DFT results

Calculations on an Ir substitutional on Mg (Ir_Mg) in cubic Mg2O4Si (Fd-3m, cubic) (site fraction 1/8) with r2SCAN yield a net spin moment of the cell of 1 μB and a largest spin moment on one atom of 0.677 μB. With r2SCAN, we obtain for N substituting for O (next to 3 Mg and 1 Zn) in MgZnO2 (Pmc21) (1 in 16) a net spin moment of the cell of 1 μB and a largest spin moment on one atom of 0.616 μB. With LDA, we obtain for a Ge substitutional on P (Ge_P) in monoclinic As3Mg2PSi2 (C2, monoclinic) (site fraction 1/4) a net spin moment of the cell of 0.911 μB and a largest spin moment on one atom of 0.210 μB. Calculations on Fe substituting for Ga in In3GaP4 (Pm) (1 in 4) with r2SCAN+rVV10 yield a net spin moment of the cell of 5 μB and a largest spin moment on one atom of 3.593 μB. Calculations on a Sn substitutional on Nb (Sn_Nb) in rhombohedral CCrNNb (R3m, rhombohedral) (site fraction 1/7) with HISS yield a net spin moment of the cell of 15 μB and a largest spin moment on one atom of 2.592 μB. With TM, we obtain for a vanadium substitutional on Ga in rock-salt GaN (Fm-3m, cubic) (site fraction 1/16) a net spin moment of the cell of 1.938 μB and a largest spin moment on one atom of 1.756 μB. With PBEsol+SOC, we obtain for a Ti substitutional on vanadium (Ti_V) in scheelite-type O4VY (site fraction 1/4) a net spin moment of the cell of 0.997 μB, a largest spin moment on one atom of 0.144 μB and a largest orbital moment on one atom, in size of 0.001 μB. Calculations on an Er substitutional on vanadium (Er_V) in scheelite-type LuO4V (I4_1/a, tetragonal) (site fraction 1/8) with r2SCAN yield a net spin moment of the cell of 5 μB and a largest spin moment on one atom of 3.212 μB. Calculations on a Fe substitutional on Zn (Fe_Zn) in tetragonal CdO3Zn2 (I-4m2, tetragonal) (site fraction 1/10) with LDA+U (remark: doubtful: the moment doesn't fit the electron count, so bands are partly filled on this k-mesh) yield a net spin moment of the cell of 4.889 μB and a largest spin moment on one atom of 4.024 μB. Calculations on a Ni substitutional on Si (Ni_Si) (site 2 of 2) in β-FeSi2 (site fraction 1/16) with vdW-DF2 (remark: doubtful: the moment doesn't fit the electron count, so bands are partly filled on this k-mesh) yield a net spin moment of the cell of 1.578 μB and a largest spin moment on one atom of 0.611 μB. With r2SCAN, we obtain for Cl substituting for O (site 4 of 6) in Ca2LaRuO6 (Pc) (1 in 24) (remark: not the ground state) a net spin moment of the cell of 11 μB and a largest spin moment on one atom of 1.788 μB. With LDA, we obtain for a neutral Ag monovacancy (V_Ag) (site 1 of 3) in rhombohedral Ag3Al3Co (R3m, rhombohedral) (28 atoms per supercell) (remark: doubtful: the cells may differ in a second way, such as a distortion that only some of them made, so their differences needn't come from the stated change) a net spin moment of the cell of 3.519 μB and a largest spin moment on one atom of 0.931 μB. Calculations on a neutral Al monovacancy (V_Al) in hexagonal AlBBaF2O3 (P6_3/m, hexagonal) (48 atoms per supercell) with PBEsol yield a net spin moment of the cell of 3 μB and a largest spin moment on one atom of 0.473 μB. With HSE06, we obtain for Si substituting for P (site 2 of 2) in Ga4P3Sb (I-42m) (1 in 12) (remark: doubtful) a net spin moment of the cell of 1 μB. With LDA, we obtain for a Br substitutional on S (Br_S) (site 1 of 3) in orthorhombic Ag3AsS4 (Pmn2_1, orthorhombic) (site fraction 1/16) a net spin moment of the cell of 0.926 μB and a largest spin moment on one atom of 0.186 μB. With PBEsol, we obtain for a Mo substitutional on Ag (Mo_Ag) in orthorhombic AgCNS (Pnnm, orthorhombic) (site fraction 1/8) a net spin moment of the cell of 3 μB and a largest spin moment on one atom of 1.283 μB. With WC, we obtain for an As substitutional on Se (As_Se) (9-fold site) in trigonal BaSe3Ti (P3m1, trigonal) (16.7% As doping) (remark: doubtful) a net spin moment of the cell of 0.282 μB and a largest spin moment on one atom of 0.089 μB. With LDA, we obtain for a W substitutional on In (W_In) in chalcopyrite CuInTe2 (25% W doping) (remark: doubtful: the moment doesn't fit the electron count, so bands are partly filled on this k-mesh) a net spin moment of the cell of 0.874 μB and a largest spin moment on one atom of 0.622 μB. Calculations on Ni substituting for Cu in CuAs3O8 (C2/m) (1 in 4) with PBEsol+SOC (remark: doubtful: the moment doesn't fit the electron count, so bands are partly filled on this k-mesh) yield a net spin moment of the cell of 2.84 μB, a largest spin moment on one atom of 1.489 μB and a largest orbital moment on one atom, in size of 0.174 μB. Calculations on a P substitutional on S (P_S) (site 6 of 8) in trigonal S8Sn3Ti (P3m1, trigonal) (site fraction 1/24) with MS0 (remark: doubtful: the moment doesn't fit the electron count, so bands are partly filled on this k-mesh) yield a net spin moment of the cell of 0.786 μB and a largest spin moment on one atom of 0.171 μB. With r2SCAN, we obtain for a Cu substitutional on Te (Cu_Te) (4-fold site) in tetragonal Ga2Te5 (I4/m, tetragonal) (site fraction 1/20) a net spin moment of the cell of 1 μB and a largest spin moment on one atom of 0.242 μB. With r2SCAN, we obtain for a N substitutional on O (N_O) (next to 2 Ge and 1 Hf) in orthorhombic Ge2HfO8Sn (Cmmm, orthorhombic) (site fraction 1/32) a net spin moment of the cell of 1 μB and a largest spin moment on one atom of 0.736 μB. Calculations on a vanadium substitutional on Zr (site 3 of 3) in monoclinic HfS6Se2Zr3 (P2/m, monoclinic) (site fraction 1/6) with r2SCAN+D3(BJ) yield a net spin moment of the cell of 1 μB and a largest spin moment on one atom of 1.317 μB. Calculations on a neutral H monovacancy (V_H) in cubic AgCaH6Rh (F-43m, cubic) (72 atoms per supercell) with HLE17 yield a net spin moment of the cell of 0.996 μB and a largest spin moment on one atom of 0.346 μB. Calculations on a Pd substitutional on Ta (Pd_Ta) in orthorhombic LaO4Ta (Cmc2_1, orthorhombic) (25% Pd doping) with WC yield a net spin moment of the cell of 1 μB. Calculations on a neutral In vacancy (site 3 of 4) in In2AlN3 (P3m1) (36-atom cell) with PBEsol yield a net spin moment of the cell of 2.999 μB and a largest spin moment on one atom of 0.476 μB. With PBEsol, we obtain for P substituting for S in ZnGa2S4 (P-42m) (1 in 16) a net spin moment of the cell of 1 μB and a largest spin moment on one atom of 0.396 μB. With PBEsol, we obtain for a Re substitutional on In (Re_In) in trigonal InSb (P3m1, trigonal) (site fraction 1/18) (remark: doubtful) a net spin moment of the cell of 0.250 μB and a largest spin moment on one atom of 0.141 μB. With optPBE-vdW, we obtain for Ge substituting for Ga in Ga2S3 (I41md) (1 in 16) a net spin moment of the cell of 0.999 μB and a largest spin moment on one atom of 0.178 μB. Calculations on a Mo substitutional on Sr (Mo_Sr) in tetragonal HfO3Sr (site fraction 1/8) with r2SCAN+D3(BJ) yield a net spin moment of the cell of 4 μB and a largest spin moment on one atom of 2.777 μB. With rVV10, we obtain for an As substitutional on S (As_S) (site 2 of 4) in triclinic Ga5In3S4Se4 (P1, triclinic) (site fraction 1/8) (remark: doubtful: the moment doesn't fit the electron count, so bands are partly filled on this k-mesh) a net spin moment of the cell of 0.539 μB and a largest spin moment on one atom of 0.062 μB. With PBEsol, we obtain for a neutral Li monovacancy (V_Li) in trigonal FLi2O2Rh (P-3m1, trigonal) (54 atoms per supercell) a net spin moment of the cell of 1 μB and a largest spin moment on one atom of 0.099 μB.